Computed values

formula & space group & system & theory & computed widest gap near the Fermi level [eV] & computed gap between filled and empty levels [eV] & lab value \\
\hline
NiAs-type baria & - & - & HSE06+SOC & 3.888 & 3.888 & BaO (cubic, Fm-3m): band gap 3.8 eV (300 K) \\
CaGa4O7 & C2/c, #15 & C atom occupying an O lattice site (site 2 of 4), 7.14% C-doped & evGW0@r²SCAN & 4.468 & 4.468 & - \\